Computed values

Q: What does r²SCAN give for BeZnS2 (Pna21)?
A: The max. EO coefficient r_ij is 0.87 pm/V, the maximum n³r is 10.6 pm/V and the largest n³r divided by the dielectric constant along the field is 1.28 pm/V.

Q: What does r²SCAN give for Ag2B2SeS3 (C2)?
A: The max. EO coefficient r_ij is 2.36 pm/V, the maximum n³r is 51.2 pm/V and the largest n³r divided by the dielectric constant along the field is 5.10 pm/V.

Q: What does r2SCAN and r2SCAN+rVV10 give for MoSe2 (P-6m2)?
A: The max. EO coefficient r_ij is 0.03 pm/V, the maximum n³r is 1.85 pm/V and the largest n³r divided by the dielectric constant along the field is 0.13 pm/V.

Q: What does r²SCAN give for Sn3In4O12 (P1)?
A: The max. EO coefficient r_ij is 0.77 pm/V, the maximum n³r is 7.09 pm/V and the largest n³r divided by the dielectric constant along the field is 0.41 pm/V.

Q: What does r²SCAN give for Cu3SbS3 (P212121)?
A: The max. EO coefficient r_ij is 1.10 pm/V, the maximum n³r is 30.4 pm/V and the largest n³r divided by the dielectric constant along the field is 2.57 pm/V.

Q: What does r²SCAN give for GaAgSeS (I212121)?
A: The max. EO coefficient r_ij is 3.70 pm/V, the maximum n³r is 67.7 pm/V and the largest n³r divided by the dielectric constant along the field is 6.82 pm/V.

Task: estimate the r²SCAN result for NaSb3F10 (P63).
Answer: max. EO coefficient r_ij 3.70 pm/V, maximum n³r 13.1 pm/V and largest n³r divided by the dielectric constant along the field 2.69 pm/V

Task: estimate the r²SCAN result for CaSiAs2 (I-42d).
Answer: max. EO coefficient r_ij 7.04 pm/V, maximum n³r 213 pm/V and largest n³r divided by the dielectric constant along the field 5.44 pm/V

Task: estimate the r2SCAN and r2SCAN+rVV10 result for SnSe2 (I-42d).
Answer: max. EO coefficient r_ij 12.3 pm/V, maximum n³r 229 pm/V and largest n³r divided by the dielectric constant along the field 21.3 pm/V

Q: What does r²SCAN give for alpha-GaPO4 (P3121)?
A: The max. EO coefficient r_ij is 0.70 pm/V, the maximum n³r is 2.93 pm/V and the largest n³r divided by the dielectric constant along the field is 0.52 pm/V.

Q: What does r2SCAN and r2SCAN+rVV10 give for Se2F (P1)?
A: The max. EO coefficient r_ij is 35.7 pm/V, the maximum n³r is 1004 pm/V and the largest n³r divided by the dielectric constant along the field is 67.8 pm/V.

Task: estimate the r²SCAN result for AgMg2InS4 (Cm).
Answer: max. EO coefficient r_ij 2.57 pm/V, maximum n³r 28.1 pm/V and largest n³r divided by the dielectric constant along the field 3.08 pm/V

Q: What does r²SCAN give for AlYO3 (Pmc21)?
A: The max. EO coefficient r_ij is 2.18 pm/V, the maximum n³r is 15.7 pm/V and the largest n³r divided by the dielectric constant along the field is 1.01 pm/V.

Task: estimate the r2SCAN and r2SCAN+rVV10 result for GeTaF7 (P21).
Answer: max. EO coefficient r_ij 8.06 pm/V, maximum n³r 36.0 pm/V and largest n³r divided by the dielectric constant along the field 2.92 pm/V

Q: What does r²SCAN give for GaY3S6 (Cmc21)?
A: The max. EO coefficient r_ij is 2.46 pm/V, the maximum n³r is 36.8 pm/V and the largest n³r divided by the dielectric constant along the field is 2.91 pm/V.

Q: What does r²SCAN give for ordered ZnTe0.5S0.5 (P-4m2)?
A: The max. EO coefficient r_ij is 2.60 pm/V, the maximum n³r is 45.4 pm/V and the largest n³r divided by the dielectric constant along the field is 4.52 pm/V.

Task: estimate the r2SCAN and r2SCAN+rVV10 result for ZrSeS (P3m1).
Answer: max. EO coefficient r_ij 6.30 pm/V, maximum n³r 183 pm/V and largest n³r divided by the dielectric constant along the field 6.80 pm/V

Q: What does r²SCAN give for GaMg2CuSe4 (I-42m)?
A: The max. EO coefficient r_ij is 1.36 pm/V, the maximum n³r is 21.7 pm/V and the largest n³r divided by the dielectric constant along the field is 2.58 pm/V.

Q: What does r²SCAN give for Ti2ZrO6 (Cm)?
A: The max. EO coefficient r_ij is 11.1 pm/V, the maximum n³r is 140 pm/V and the largest n³r divided by the dielectric constant along the field is 3.80 pm/V.

Q: What does r²SCAN give for AlAg2BO4 (I-4)?
A: The max. EO coefficient r_ij is 3.17 pm/V, the maximum n³r is 27.2 pm/V and the largest n³r divided by the dielectric constant along the field is 2.52 pm/V.

Q: What does r²SCAN give for Bi4Pd4Zr3 (I-42m)?
A: The max. EO coefficient r_ij is 4.17 pm/V, the maximum n³r is 392 pm/V and the largest n³r divided by the dielectric constant along the field is 16.5 pm/V.

Task: estimate the r²SCAN result for Al2Ba2O5 (Imma).
Answer: max. EO coefficient r_ij 0.00 pm/V, maximum n³r 0.00 pm/V and largest n³r divided by the dielectric constant along the field 0.00 pm/V

Task: estimate the r²SCAN result for ScInAs2O8 (I-4m2).
Answer: max. EO coefficient r_ij 1.87 pm/V, maximum n³r 14.0 pm/V and largest n³r divided by the dielectric constant along the field 1.34 pm/V

Task: estimate the r²SCAN result for Pb3Na6P4S16 (R3m).
Answer: max. EO coefficient r_ij 9.18 pm/V, maximum n³r 102 pm/V and largest n³r divided by the dielectric constant along the field 9.39 pm/V

Task: estimate the r2SCAN and r2SCAN+rVV10 result for TaCu2RbSe4 (Ama2).
Answer: max. EO coefficient r_ij 1.58 pm/V, maximum n³r 19.8 pm/V and largest n³r divided by the dielectric constant along the field 2.72 pm/V

Q: What does r²SCAN give for Y4Al4O11 (Pm)?
A: The max. EO coefficient r_ij is 6.06 pm/V, the maximum n³r is 61.0 pm/V and the largest n³r divided by the dielectric constant along the field is 3.20 pm/V.

Q: What does r2SCAN and r2SCAN+rVV10 give for NaSrP (P-62m)?
A: The max. EO coefficient r_ij is 2.80 pm/V, the maximum n³r is 48.8 pm/V and the largest n³r divided by the dielectric constant along the field is 3.22 pm/V.

Task: estimate the r²SCAN result for ZnSrOS (Cmc21).
Answer: max. EO coefficient r_ij 1.42 pm/V, maximum n³r 11.3 pm/V and largest n³r divided by the dielectric constant along the field 1.40 pm/V

Task: estimate the r²SCAN result for Ga2CaAs2O7 (R32).
Answer: max. EO coefficient r_ij 1.83 pm/V, maximum n³r 11.0 pm/V and largest n³r divided by the dielectric constant along the field 0.97 pm/V

Q: What does r2SCAN and r2SCAN+rVV10 give for InPSe2S2 (C2)?
A: The max. EO coefficient r_ij is 8.55 pm/V, the maximum n³r is 125 pm/V and the largest n³r divided by the dielectric constant along the field is 13.7 pm/V.

Task: estimate the r²SCAN result for wurtzite-stannite MgCu2SiS4.
Answer: max. EO coefficient r_ij 0.47 pm/V, maximum n³r 7.28 pm/V and largest n³r divided by the dielectric constant along the field 0.88 pm/V

Q: What does r²SCAN give for V2ScYO8 (I-4m2)?
A: The max. EO coefficient r_ij is 4.20 pm/V, the maximum n³r is 33.9 pm/V and the largest n³r divided by the dielectric constant along the field is 1.63 pm/V.